Computed values

1. Sc3In2N5, (100) film, about 9 Å thick ({211} on the underlying cubic axes), with Y for the outermost Sc: DFT-PBEsol average nearest-neighbour interatomic distance 2.145 angstrom, separation of the outermost nuclei along the surface normal 8.212 angstrom, distance from a substituent to the closest unsubstituted atom of the slab 2.141 angstrom